| compound | space group | system | method | result |
|---|---|---|---|---|
| TeI2 | P42/mnm | - | r²SCAN+D3(BJ) | V/N 49 A^3/atom |
| Zr2SSe3 | - | 2D slab | HSE06 | E_vac − E_CBM 5.0 eV |